{"formula": "Ba₂TiSnO₆", "sg": "No. 99", "case": "-0.5% isotropic strain within the (001) plane", "xc": "HSEsol", "calculated direct gap E_g,dir [eV]": 4.343}